Simulation summary

Formula; Space group; System; Functional; Result
CsPr(CO3)2; P-1; -; DFT-r2SCAN; "phonon contribution to the Helmholtz free energy (T = 50 K) 95 meV per atom; phonon contribution to the Helmholtz free energy (T = 100 K) 92 meV per atom; phonon contribution to the Helmholtz free energy (T = 200 K) 80 meV per atom; phonon contribution to the Helmholtz free energy (T = 298 K) 60 meV per atom; phonon contribution to the Helmholtz free energy (T = 600 K) -31 meV per atom; phonon contribution to the Helmholtz free energy (T = 1000 K) -202 meV per atom"
aluminate sodalite Al6Sr4O12S; -; at 300 K; DFT-r2SCAN; "lattice thermal conductivity 1.9 W m-1 K-1; κ_L (isotopically pure) 1.9 W m-1 K-1; lattice contribution to the thermal conductivity with 100 nm grains 1.6 W m-1 K-1; lattice component of thermal diffusivity 1.1 mm²/s; ρc_v 1.72 MJ/(m³ K); anharmonic linewidth/frequency (heat-capacity-weighted, %) 3.9"